Relaxed structures from a DFT study of the reaction CH3* + H* → CH4(g) (recombinative desorption) at the two atoms of one dimer (Ge-CH3 and Ge-H) on otherwise clean Ge(001)-2×1

They can include metastable forms and reference structures, such as a clean host or a free molecule. Learned potentials proposed many of the starting structures, and made any amorphous part.

A slab (CGe112H36), relaxed in r2SCAN+rVV10 with the first 64 atoms held:
149
Lattice="16.001 0 0 0 16.001 0 0 0 25" pbc="T T F"
H 2 0.829 6
H 6 0.829 6
H 10.001 0.829 6
H 14.001 0.829 6
H 2 3.171 6
H 6 3.171 6
H 10.001 3.171 6
H 14.001 3.171 6
H 2 4.829 6
H 6 4.829 6
H 10.001 4.829 6
H 14.001 4.829 6
H 2 7.171 6
H 6 7.171 6
H 10.001 7.171 6
H 14.001 7.171 6
H 2 8.83 6
H 6 8.83 6
H 10.001 8.83 6
H 14.001 8.83 6
H 2 11.172 6
H 6 11.172 6
H 10.001 11.172 6
H 14.001 11.172 6
H 2 12.83 6
H 6 12.83 6
H 10.001 12.83 6
H 14.001 12.83 6
H 2 15.172 6
H 6 15.172 6
H 10.001 15.172 6
H 14.001 15.172 6
Ge 2 2 7
Ge 6 2 7
Ge 10.001 2 7
Ge 14.001 2 7
Ge 2 6 7
Ge 6 6 7
Ge 10.001 6 7
Ge 14.001 6 7
Ge 2 10.001 7
Ge 6 10.001 7
Ge 10.001 10.001 7
Ge 14.001 10.001 7
Ge 2 14.001 7
Ge 6 14.001 7
Ge 10.001 14.001 7
Ge 14.001 14.001 7
Ge 0 2 8.414
Ge 4 2 8.414
Ge 8.001 2 8.414
Ge 12.001 2 8.414
Ge 0 6 8.414
Ge 4 6 8.414
Ge 8.001 6 8.414
Ge 12.001 6 8.414
Ge 0 10.001 8.414
Ge 4 10.001 8.414
Ge 8.001 10.001 8.414
Ge 12.001 10.001 8.414
Ge 0 14.001 8.414
Ge 4 14.001 8.414
Ge 8.001 14.001 8.414
Ge 12.001 14.001 8.414
Ge 4.065 0 9.823
Ge 7.99 0 9.826
Ge 12.062 0 9.825
Ge 15.986 0 9.827
Ge 4.017 4 9.826
Ge 7.941 3.999 9.824
Ge 12.013 3.997 9.821
Ge 15.94 4 9.822
Ge 4.066 8 9.825
Ge 7.981 8.001 9.821
Ge 12.051 8 9.82
Ge 15.989 8.001 9.826
Ge 4.017 12 9.825
Ge 7.941 12.002 9.824
Ge 12.013 12.003 9.821
Ge 15.94 12.002 9.822
Ge 2.033 0.002 11.143
Ge 1.969 4.001 11.143
Ge 9.974 4.002 11.145
Ge 2.034 8.002 11.146
Ge 10.022 8 11.142
Ge 1.97 12.002 11.143
Ge 9.975 11.997 11.143
Ge 10.035 -0.001 11.152
Ge 6.031 0 11.33
Ge 14.027 0 11.333
Ge 5.973 4.006 11.332
Ge 13.971 3.995 11.323
Ge 6.029 8.001 11.336
Ge 14.02 8.001 11.318
Ge 5.974 11.995 11.332
Ge 13.97 12.006 11.323
Ge 1.998 2.002 12.534
Ge 9.993 2.003 12.54
Ge 2 6 12.533
Ge 9.959 5.996 12.514
Ge 2 10.004 12.536
Ge 9.959 10.004 12.515
Ge 1.998 14.002 12.532
Ge 9.993 13.996 12.536
Ge 5.996 2.002 12.787
Ge 13.998 2.002 12.794
Ge 6.019 5.998 12.801
Ge 14.011 6 12.776
Ge 6.019 10.003 12.8
Ge 14.011 10.002 12.775
Ge 5.996 13.999 12.789
Ge 13.997 13.999 12.796
Ge 3.912 1.872 14.128
Ge 11.91 1.86 14.137
Ge 0.085 2.128 14.129
Ge 8.076 2.13 14.134
Ge 0.088 5.867 14.131
Ge 8.117 5.923 14.121
Ge 11.898 6.031 14.069
Ge 3.919 6.129 14.122
Ge 3.921 9.872 14.124
Ge 11.898 9.973 14.069
Ge 0.087 10.129 14.132
Ge 8.116 10.08 14.121
Ge 0.086 13.869 14.128
Ge 8.079 13.871 14.132
Ge 3.91 14.129 14.127
Ge 11.908 14.143 14.135
Ge 8.978 0.001 14.92
Ge 3.015 4.003 14.914
Ge 10.952 3.955 14.935
Ge 0.987 7.998 14.914
Ge 3.016 11.997 14.915
Ge 10.951 12.048 14.935
Ge 0.986 15.999 14.914
Ge 8.651 8.001 15.328
Ge 11.153 8.002 15.331
Ge 3.376 0 15.74
Ge 11.372 0.001 15.75
Ge 0.623 3.996 15.745
Ge 8.571 4.022 15.727
Ge 3.377 8 15.733
Ge 0.623 12.001 15.744
Ge 8.571 11.981 15.728
H 11.75 8.002 16.751
H 6.922 7.989 17.188
C 8.012 8 17.189
H 8.379 7.114 17.707
H 8.362 8.896 17.701
